Calculated properties

Calculations on the bond scission of adsorbed SiH2 that gives SiH* and H* on ruthenium (10-11) with harmonic transition-state theory on RPBE//rev-vdW-DF2 yield a log10 of the forward rate constant in s⁻¹ (200 °C) of 13.0, a log10 of the forward rate constant in s⁻¹ (300 °C) of 13.0, a log10 of the forward rate constant in s⁻¹ (400 °C) of 13.1 and a log10 of the backward rate constant in s⁻¹ (300 °C, per site at unit coverages) of 6.0.
Calculations on the reaction MoCpCl* → MoCl* + (Cp)* on Mo(110) with harmonic transition-state theory on RPBE//rev-vdW-DF2 yield a log10 of the forward rate constant in s⁻¹ (200 °C) of 8.7, a log10 of the forward rate constant in s⁻¹ (300 °C) of 9.4, a log10 of the forward rate constant in s⁻¹ (400 °C) of 10.0 and a log10 of the backward rate constant in s⁻¹ (300 °C, per site at unit coverages) of 11.4.